Calculated properties

compound	system	functional	remark	result
adsorbed SiH3I on Si-terminated Mo5Si3(110)	-	r²SCAN+rVV10//rev-vdW-DF2	the same calculation in rev-vdW-DF2 missed its lab check; some starts fell apart, so it may be short-lived	adsorption energy (negative if bound) -1.54 eV; formation energy (against SiH4(g), HI(g) and H2(g)) -2.23 eV
Si2H6* dissociation into SiH3SiH2* + H* on the Ru(0001) surface at an acac coverage of 2.5 nm⁻²	1.59 nm² cell, acac: acetylacetonate	RPBE//rev-vdW-DF2	any barrier to entering the layer is left out; the top lies below the separated reactants or products	energy of the transition state relative to the gas-phase reactant -2.80 eV
an O vacancy near the interface of SiO2 on the polar faces of GaN	6.1 Å into the amorphous SiO2 from interface 1, the Ga face, (0001), of GaN against SiO2, total charge +1, reaction: Si-H-Si → Si-Si + H on a nearby anion	r2SCAN	one path at one site in one model; the products have a lower arrangement; not checked against measurements	reaction energy (final less initial state) 1.35 eV
iridium incorporated at one Si lattice site 1.9 Å beneath the TaSi2(10-12) surface (Si-terminated)	-	r²SCAN+rVV10 on rescaled rev-vdW-DF2 geometries	the same calculation in rev-vdW-DF2 missed its lab check on pure metals	substitution energy (Ir taken from solid Ir, Si returned to solid Si) 0.79 eV; segregation energy (from the like site 4.2 Å deep, negative if this site is favored) -0.55 eV
As2Se3 in the amorphous state	reaction As-Se + H2 → As-H + H-Se of one molecule with one As-Se bond, scissile bond of 2.52 Å chosen to give a low-energy product, attacked As center 3-fold coordinated by Se, departing Se 2-fold by As with a bond angle of 87°	rev-vdW-DF2 on r²SCAN+rVV10 geometries	not checked against measurements; a learned potential made the glass	energy of the molecule beside the bond before it reacts (relative to the free gas and the empty glass) 0.02 eV
a Si vacancy near the interface of SiO2 on 4H-SiC(11-20)	2.3 Å into the 4H-SiC from interface 1, at a site bonded to 4 C	r2SCAN	one site in one model; the defect moves or rebonds away from this site; the same calculation in HSE06 missed its lab check	transition level above valence band of 4H-SiC (-1/-2) 2.23 eV
gaseous SiF(NMe2)3	name: tris(dimethylamino)fluorosilane	G0W0@ωB97X-D3(BJ)//ωB97X-D3(BJ)	-	binding energy of occupied level 1 (counted from the highest, with levels of like energy grouped) 8.7 eV; binding energy of occupied level 2 (counted from the highest, with levels of like energy grouped) 12.3 eV; binding energy of occupied level 3 (counted from the highest, with levels of like energy grouped) 13.1 eV; binding energy of occupied level 4 (counted from the highest, with levels of like energy grouped) 13.4 eV; binding energy of occupied level 5 (counted from the highest, with levels of like energy grouped) 13.9 eV; binding energy of occupied level 6 (counted from the highest, with levels of like energy grouped) 14.5 eV
reaction cyclo[CH2CH2CHCHCH]* → CpH* + H* on Al/Cu-terminated η2-CuAl(001) (axes b < c < a)	-	rev-vdW-DF2	-	C-H distance in the transition state (breaking bond) 1.88 Å; magnitude of the transition state's imaginary frequency (rigid slab) 381 cm-1; net Bader charge on the adsorbate in the transition state -1.74 e; zero-point correction to the forward barrier -0.18 eV
amorphous InGaZnO4 with 6.9 OH groups/nm²	Cl atom (in Cl2Zr; bonded to Zr, and to Ga of the surface) of the adsorbed product of the step O-H* + O-ZrCl3* → (O)2ZrCl2* + HCl (earlier: ZrCl4 binds at O-H and loses Cl as HCl), surface concentration Γ = 0.86 nm⁻²	r²SCAN ΔSCF on r²SCAN+rVV10 geometries	its lab check passed, but had no case like this; one small patch, and a learned potential made the glass; the surface is metastable, as it has a lower form; the product may have lower forms	core-level Cl 2p3/2 binding energy (from the vacuum level of the adsorbate-free surface, calibrated to one measured line) 203.35 eV
amorphous InZnO_x (In/Zn = 1/2)	O atom (neighbours Zn at 2.02 Å (which has 5 O), Zn at 2.06 Å (4 O), In at 2.38 Å (6 O), In at 2.41 Å (6 O), In at 2.42 Å (6 O)), pristine structure from quench run 4	r2SCAN	not checked against measurements; a learned potential made the glass	initial-state O 1s binding-energy shift (relative to its element's mean in the defect-free film) 0.15 eV
4H-SiC	complex of fluorine in an interstitial position and a vacancy on the silicon sublattice, at a cubic (k) Si lattice site, total spin moment 2 μB in the -1 charge state and 1 μB in the -2 charge state	HISS	the spin is unsure; from an extrapolated curve; such barriers missed their lab check, and real ones can be far lower	classical capture barrier from the configuration-coordinate curves (electron capture at charge -1) 0.07 eV
reaction Mo(CH2CHCH2)Cp(CO)2* → Mo(CH2CHCH2)Cp(CO)* + CO* on Mo(110) precovered with 11.4 O per nm²	A = 1.75 nm²	harmonic transition-state theory on RPBE//rev-vdW-DF2	the layer rearranges into a higher form than its reference, and a lower one may exist; the layer has a lower arrangement that the search missed; only an estimate, as no saddle converged; may be too fast, as any rise to the separated fragments isn't counted; the reactant is unbound in this method, so this means little	log10 of the forward rate constant in s⁻¹ (200 °C) -4.4; log10 of the forward rate constant in s⁻¹ (300 °C) -1.6; log10 of the forward rate constant in s⁻¹ (400 °C) 0.4
amorphous In-Ga-Zn oxide (In:Ga:Zn = 5:1:3)	O atom (bonded to 3 In; to 4 In without the defect; 3.26 Å from the defect) at interstitial H (charge +1; as a hydroxyl; nearest metals In at 2.5 Å, Ga at 2.5 Å, Zn at 2.9 Å, In at 2.9 Å and In at 3.1 Å)	LAK on r²SCAN geometries	such values missed their lab check; a learned potential made the glass; includes a lasting rearrangement of the glass	quadrupole coupling C_Q of ¹⁷O 3.95 MHz
bare Rh(111) surface	band of the in-plane vibration of H bonded to three Rh (the lower in wavenumber of 2 such; one mode per cell) at the reacting site before the step OMe* + H* → MeOH (earlier: MeOH dissociates at a bond to H), simulation cell of 1.0 nm²	rev-vdW-DF2	not checked against measurements	infrared intensity (per cell, field normal to the surface) 0.1 km/mol
hydroxylated α-Al2O3 (0001) facet with bridge-bonded OH at a surface concentration of 15.3/nm²	O atom (in C4H10AlO4; bonded to C and Al; accepting an H bond from O) of the adsorbed product of the step O-AlMe(OiPr)* + O3 → O-Al(OiPr)(OOOMe)* (earlier: AlMe2(OiPr) monomer binds at O-H and loses Me as CH4), surface concentration Γ = 0.73 nm⁻²	PBEsol ΔSCF on r²SCAN+rVV10 geometries	not checked against measurements; the product may have lower forms	core-level O 1s binding-energy shift (relative to O bonded to C and Al in gaseous AlMe2(OiPr)) -2.03 eV
aqueous [Ba(NO3)(H2O)8]⁺	capped square antiprismatic, singlet, ligand bound by 1 O; ligand, in any protonation state: nitrate	B3LYP-D4/C-PCM with no outer waters	-	bond length from Ba to the ligand's O 2.890 Å; shortest bond length from Ba to water 2.826 Å; longest bond length from Ba to water 2.871 Å